Simulation summary

- RuO₃* → RuO₂* + O* on Ru(0001) precovered with 7.9 CO/nm², supercell area of 1.02 nm²: rev-vdW-DF2 Ru–O distance in the transition state, breaking bond 2.22 Å, modulus of the imaginary harmonic frequency of the transition structure on a rigid slab 195 cm^-1, net QTAIM charge on the adsorbate in the transition state -0.97 e, E_ZPE(TS) − E_ZPE(IS) -0.04 eV